[r²SCAN] zinc-blende InP (F-43m), interstitial H next to interstitial H, in its lowest form at each charge (remark: the pair may not be bound; one charge would lose its carrier to a band): (0/2+) thermodynamic transition level above the valence band edge = -0.08 eV, rate of change with pressure of E_T − E_V for the (+2/0) level = -73 meV/GPa, pressure dependence of the (+2/0) level depth below E_C, d(E_C − E_T)/dP = 158 meV/GPa
[r2SCAN with HSE06 band edges] A-type lanthanum(III) oxide, Pd_La center (remark: less sure for a partly filled d or f shell; r2SCAN misplaces the host's 4f levels; the host's gap may be too narrow): (-/+) thermodynamic transition level above the valence band edge = 1.49 eV, (-/+) thermodynamic transition level below the conduction band edge = 3.79 eV, (3-/-) thermodynamic transition level above the valence band edge = 3.28 eV, (3-/-) thermodynamic transition level below the conduction band edge = 2.01 eV
[DD-RSH-CAM] beta-gallia (C2/m), K_Ga center, Wyckoff letter i, multiplicity 4, bonded to 6 O, mean bond length 2.00 Å (remark: the host's gap may be too wide): (-/0) thermodynamic transition level above the valence band edge = 1.61 eV, (-/0) thermodynamic transition level below the conduction band edge = 4.13 eV
[r²SCAN] c-elemental silicon, Nᵢ center, total magnetic moment 1 μB for q = 0 and 0 μB for q = -1, metastable configuration at q = 0 (remark: this method missed its lab check): (-/0) thermodynamic transition level above the valence band edge = 0.15 eV, (-/0) thermodynamic transition level below the conduction band edge = 0.62 eV